Crystal	Case	Method	Remark	Result
amorphous Si₃N₄ with surface densities of 4.3 NH₂ and 4.3 NH per nm²	reaction N-H* + Ge2H6 → N-GeH2(GeH3)* + H2, supercell area of 1.16 nm²	r²SCAN+rVV10	one patch of a glass that a learned potential made; the slab has a lower form	net Bader charge of the reacting N atom at the TS -1.62 e; net Bader charge of the reacting Ge atom at the TS 1.16 e
Mo (110), bare	reaction [C6H5N]H* + MoO2Cl2 → [C6H5N]MoO2Cl* + HCl at a full inhibitor layer of aniline (bound by aniline → C6H6N* + ½ H2; 2.6 per nm²), supercell area of 1.54 nm²	r²SCAN+rVV10	-	net Bader charge of the reacting N atom at the TS -1.25 e; net Bader charge of the reacting H atom at the TS 0.38 e; net Bader charge of the reacting Mo atom at the TS 2.44 e; net Bader charge of the reacting Cl atom at the TS -0.50 e
dehydrated a-SiO₂ (1.4 free OH nm⁻², strained and exposed Si)	reaction [C6H6N]* + Ru(tmm)(CO)3 → [C6H6N]Ru(tmm)(CO)2* + CO (Ru(tmm)(CO)3 = tricarbonyl(trimethylenemethane)ruthenium) at a full inhibitor layer of aniline (bound by aniline → C6H6N* + H*; 1.4 per nm²), supercell area of 1.45 nm²	r²SCAN+rVV10	an unconfirmed saddle; one patch of a glass that a learned potential made; the slab has a lower form	net Bader charge of the reacting N atom at the TS -1.60 e; net Bader charge of the reacting Ru atom at the TS 0.84 e; net Bader charge of the reacting C atom at the TS 1.13 e
otherwise clean GaN(10-10)	reaction In(CH3)3(g) + NH2* → NH(In(CH3)2)* + CH4(g) (exchange with a surface group; the two bonds swap partners) at a surface Ga atom, a neighbouring N bears H, 1.32 nm² cell	r²SCAN+rVV10	other bonds change too	net Bader charge of the reacting N atom at the saddle point -1.39 e; net Bader charge of the reacting H atom at the saddle point 0.39 e; net Bader charge of the reacting In atom at the saddle point 1.42 e; net Bader charge of the reacting C atom at the saddle point -0.41 e